Computed values

| compound | symmetry | case | functional | remark | Hf 4f E_B(defective) − E_B(pristine) in the initial-state picture for an atom 2.7 Å from the defect centre [eV] |
|---|---|---|---|---|---|
| monoclinic HfO2 | P21/c | Ba on Hf's site next to Sr on Hf's site, charge -2, on the O site with 3 Hf at 2.04 to 2.14 Å | r2SCAN meta-GGA | such values missed their lab check, which had only other elements | -0.18 |